Calculated properties

* aluminum germanide AlGe$_4$ in No. 51: DFT-r2SCAN density 4.90 g/cm3, formation energy with respect to competing phases 18 meV/atom, cohesive energy of the solid 3.80 eV per atom, Fermi-level density of states 0.10 per eV per atom
* iron gallium germanide FeGa$_2$Ge in No. 136: DFT-r2SCAN mean atomic volume 15.8 Å³ per atom